DFT results

[PET-OMAD-S (machine-learned potential)] orthorhombic Ag5CdAl2 [Pmm2]: volume per atom = 16.6 Å³ per atom
[PBEsol] hexagonal Y2AuP3 [P-6m2]: volume per atom = 20.5 Å³ per atom